DFT (r2SCAN) predicts that AgThAsO (P4/mmm) has a volume of 18.6 Å³/atom. DFT (r2SCAN) predicts that Mn4Y3CaSrK3O16 (P21/m) has a volume of 12.4 Å³/atom. DFT (r2SCAN) gives BaSc19As13S7 (Pmmm) a volume of 20.2 Å³/atom. DFT (r2SCAN) predicts that Mo7Li5Si4N18 (P3m1) has a volume of 9.9 Å³/atom. DFT (r2SCAN) gives Lu2HfS5 (Cmcm) a volume of 25.6 Å³/atom. r2SCAN+rVV10 gives Tl3PO4 (P63) a volume of 18.6 Å³/atom. DFT (r2SCAN) gives Ti2BaK2Cs6O9 (P-1) a volume of 23.7 Å³/atom. DFT (r2SCAN) predicts that Al3Ni4Ce2 (Cmce) has a volume of 15.9 Å³/atom.